Computed values

| Compound | Symmetry | System | Functional | Lowest direct exciton binding energy [eV] |
|---|---|---|---|---|
| NaLiAu2F8 | #12 | +1.2% biaxial strain in the (001) plane | G0W0+BSE | 4.698 |